DFT results

Compound & Symmetry & Functional & Result \\
\hline
Li2SnF6 & P-31m & r²SCAN & volume 11 Å³ per atom \\
Hf4B3C & Pm-3m & GGA-PBEsol & ν (Hill average) 0.248; polycrystalline longitudinal sound velocity 5.506 km/s; transverse sound velocity v_t of the polycrystalline aggregate 3.187 km/s; Debye temperature derived from elastic moduli 444.5 K \\